Calculated properties

Calculations on an ordinary germanium-germanium bond near the boundary between nitridated GeO2 and the Ge(001) surface (1.1 Å into the Ge from interface 2, total charge 0, reaction: among the atoms of Ge-Ge + HF, a step that breaks Ge-Ge and F-H and forms Ge-H, Ge-H and Ge-F) with DFT-HSE06 (remark: one path at one site in one model; not checked against measurements) yield an energy of the final state relative to the initial state of 0.76 eV.

Calculations on the reaction O(surface) + Cl2(g) → 2 Cl(surface) + 1/2 O2(g) on initially bare monoclinic HfO2 (-111) surface after exchanging 5.3 O nm⁻² for 2 Cl apiece (surface unit cell of 1.31 nm²) with rev-vdW-DF2//r2SCAN+rVV10 (remark: not checked against measurements; a rebuilt layer, which a real surface needn't reach) yield an average reaction energy from zero to this coverage of -0.23 eV.

Calculations on a Zn atom (bonded to 4 O; 3.78 Å from the defect) at an O vacancy holding one H (charge +1; as H on metal; the missing O was bonded to 3 In and 1 Ga; nearest metals Ga at 1.8 Å, In at 2.2 Å, In at 2.3 Å, In at 2.3 Å and In at 3.4 Å) in amorphous mixed oxide of indium, gallium and zinc in the atomic proportions 5:1:3 with LAK on r2SCAN geometries (remark: such values missed their lab check; a learned potential made the glass) yield a ⁶⁷Zn C_Q of 25.6 MHz.

Calculations on a C atom (in C10H10ClHf; bonded to H, 2 C and Hf; one of 10 alike) of the adsorbed product of the step O-H* + HfCp2Cl2 → O-Hf(C5H5)2Cl* + HCl on OH-terminated α-cristobalite SiO2(101) bearing 4.9 single Si–OH groups per square nanometer (surface concentration Γ = 0.61 nm⁻²) with r2SCAN ΔSCF on r2SCAN+rVV10 geometries (remark: not checked against measurements; the product may have lower forms) yield a core-level C 1s binding-energy shift (relative to C bonded to H, 2 C and Hf in gaseous HfCp2Cl2) of -0.01 eV, an initial-state part of the C 1s shift (relative to C bonded to H, 2 C and Hf in gaseous HfCp2Cl2) of 0.56 eV and a final-state (screening) part of the C 1s shift (relative to C bonded to H, 2 C and Hf in gaseous HfCp2Cl2) of -0.57 eV.